Calculated properties

RPBE on rescaled r²SCAN geometries run on NiAl (Pm-3m), free-standing 0.72 nm thick (100) film, 5 atomic layers, both faces Al-terminated, with 6.1 H atoms/nm² adsorbed in an ordered layer on the top face, 300 K, current along [011] (remark: not checked against measurements) finished: ballistic electrical conductance per unit width with a rigid -0.2 eV shift of the Fermi level = 8.41 G₀/nm, ballistic electrical conductance per unit width with a rigid -0.1 eV shift of the Fermi level = 7.68 G₀/nm, ballistic electrical conductance per unit width with a rigid +0.1 eV shift of the Fermi level = 8.70 G₀/nm, ballistic electrical conductance per unit width with a rigid +0.2 eV shift of the Fermi level = 8.75 G₀/nm
DFT-PBEsol run on CoAl (Pm-3m), free-standing 1.2 nm thick (110) film, 6 atomic layers, with 8.9 H atoms/nm² adsorbed in an ordered layer on the top face, 300 K, current along [1-10] (remark: not checked against measurements) finished: width-normalized ballistic conductance = 6.51 G₀/nm, ballistic conductance per unit cross-sectional area = 0.421 ×10¹⁵ S/m², ballistic conductance per area normalized to the bulk value = 0.966, electrical conductivity normalized to the bulk value for the same constant relaxation time = 0.796, ballistic conductance normalized to the clean-film value in the same crystallographic direction = 0.997
DFT-r2SCAN run on orthorhombic Si2 Ti1 (Fddd), self-supporting film (orientation (001), thickness 1.7 nm), axes a, b, c in increasing length, film of 8 atomic layers with an ordered N adsorbate layer of 5.1 atoms per nm² on top, conduction along [1-10] at 300 K (remark: not checked against measurements; magnetic here, unlike the bulk, perhaps spuriously; functionals differ widely on its moments) finished: width-normalized ballistic conductance = 9.34 G₀/nm, ballistic conductance per unit cross-sectional area = 0.424 ×10¹⁵ S/m², ballistic conductance per area normalized to the bulk value = 0.682, electrical conductivity normalized to the bulk value for the same constant relaxation time = 0.464, percentage of ballistic conductance carried by majority-spin electrons = 49 %, ballistic conductance normalized to the clean-film value in the same crystallographic direction = 0.912
PBEsol + non-self-consistent spin-orbit coupling on rescaled r²SCAN geometries run on cubic Rh (Fm-3m), self-supporting film (orientation (100), thickness 0.95 nm), thickness 5 ML, temperature 300 K, current direction [011] (remark: not checked against measurements) finished: ballistic electrical conductance per unit width with a rigid -0.2 eV shift of the Fermi level = 22.4 G₀/nm, ballistic electrical conductance per unit width with a rigid -0.1 eV shift of the Fermi level = 21.5 G₀/nm, ballistic electrical conductance per unit width with a rigid +0.1 eV shift of the Fermi level = 21.2 G₀/nm, ballistic electrical conductance per unit width with a rigid +0.2 eV shift of the Fermi level = 21.1 G₀/nm
PBEsol + non-self-consistent spin-orbit coupling on rescaled r²SCAN geometries run on hexagonal Mo1 P1 (P-6m2), self-supporting film (orientation (0001), thickness 1.75 nm), 11 atomic layers, Mo-terminated on both sides, ordered H adlayer of 5.5 atoms/nm² on the top surface, T = 300 K, transport along [1-100] (remark: not checked against measurements) finished: width-normalized ballistic conductance = 13.4 G₀/nm, ballistic conductance per unit cross-sectional area = 0.596 ×10¹⁵ S/m², ballistic conductance per area normalized to the bulk value = 0.963, electrical conductivity normalized to the bulk value for the same constant relaxation time = 0.581, ballistic conductance normalized to the clean-film value in the same crystallographic direction = 0.960
DFT-r2SCAN run on cubic Co1 Si2 (Fm-3m), self-supporting film (orientation (100), thickness 1.77 nm), 13 atomic planes, both outermost planes Si, [001] transport at 300 K (remark: not checked against measurements) finished: ballistic electrical conductance per unit width with a rigid -0.2 eV shift of the Fermi level = 19.4 G₀/nm, ballistic electrical conductance per unit width with a rigid -0.1 eV shift of the Fermi level = 20.1 G₀/nm, ballistic electrical conductance per unit width with a rigid +0.1 eV shift of the Fermi level = 18.6 G₀/nm, ballistic electrical conductance per unit width with a rigid +0.2 eV shift of the Fermi level = 17.2 G₀/nm
DFT-r2SCAN run on cubic Al (Fm-3m), self-supporting film (orientation (111), thickness 0.69 nm), slab of 3 atomic layers, ordered H adlayer (7.3 atoms/nm²) on the top surface, 300 K, transport along [10-1] (remark: not checked against measurements; the adsorbed layer is unstable against desorbing as molecules) finished: width-normalized ballistic conductance = 7.77 G₀/nm, ballistic conductance per unit cross-sectional area = 0.872 ×10¹⁵ S/m², ballistic conductance per area normalized to the bulk value = 0.635, electrical conductivity normalized to the bulk value for the same constant relaxation time = 0.399, ballistic conductance normalized to the clean-film value in the same crystallographic direction = 0.729
DFT-r2SCAN run on NiSi (Pnma), free-standing 0.77 nm thick (100) film, 12 atomic layers, both faces Si-terminated and cut 0.87 Å above the next Ni layer, 300 K, current along [010] (remark: not checked against measurements) finished: ballistic electrical conductance per unit width with a rigid -0.2 eV shift of the Fermi level = 7.69 G₀/nm, ballistic electrical conductance per unit width with a rigid -0.1 eV shift of the Fermi level = 6.81 G₀/nm, ballistic electrical conductance per unit width with a rigid +0.1 eV shift of the Fermi level = 6.02 G₀/nm, ballistic electrical conductance per unit width with a rigid +0.2 eV shift of the Fermi level = 5.84 G₀/nm